First-principles data

formula	symmetry	system	theory	remark	result
monoclinic Mo₉NiSi₆	C2	Ni_Mo× (6-fold site), 32-atom simulation cell, with respect to the elemental phases	DFT (r2SCAN)	-	formation energy -0.81 eV
trigonal HfTa₂Cr₈Al	P3m1	-	DFT (r2SCAN)	-	density of states within about 0.4 eV of the Fermi level 0.712 states/eV per atom
tetragonal YFePdSi₂	I4̄m2	(100)-oriented surface, film thickness 5.9 Å	hybrid DFT (HSE06)	doubtful: it includes the strain energy of another functional's geometry	surface energy 1.36 J/m²
Y3AuAl3Ge2	P-62m	(10-10) surface, 12.1 Å film	DFT (PBEsol)	-	calculated band gap 0.00 eV
tetragonal Y₃Ru₂Zn	P4/mmm	(110)-oriented surface, film thickness 9.6 Å	GAM	-	calculated band gap 0.00 eV
rhombohedral WTi₂VC₄	R3m	(112̄0)-oriented surface, film thickness 4.5 Å	DFT (r2SCAN)	-	mean distance to the nearest neighbour 2.051 Å; distance between the film's outermost nuclei 3.171 Å; shortest distance between two atoms 1.983 Å
tetragonal Ca₄Al₂N	I4₁/amd	(110)-oriented surface, film thickness 8.5 Å	hybrid DFT (HSE06)	-	calculated band gap 0.00 eV
Rb2LiAlH6	Fm-3m	(110) surface, 11.3 Å film	PBEsol+D3(BJ)	-	ionization potential 4.20 eV
monoclinic Pb₂RuBiO₆	P2₁/c	(001)-oriented surface, film thickness 8.3 Å	DFT (PBEsol)	not the ground state	net magnetic moment 0.28 μB per atom
hexagonal Cu₃Sn	P6₃/mmc	-	DFT (r2SCAN)	-	lattice constant a 5.520 Å; lattice constant c 4.260 Å
tetragonal V₂Sn	I4/mmm	(101)-oriented surface, film thickness 12.1 Å	DFT (PBEsol)	-	work function 3.51 eV
cubic CaAlF₆	Fm3̄m	-	WC	doubtful: it includes the strain energy of another functional's geometry	formation energy -3.15 eV per atom